Calculated properties

Task: estimate the r²SCAN result for the Ti_Ni substitutional defect at the (110) twin boundary in MnP-type NiSi (0.68 nm² per solute atom) (remark: not checked against measurements).
Answer: segregation energy from a substitutional site in bulk NiSi (negative if bound) (most stable site) -0.71 eV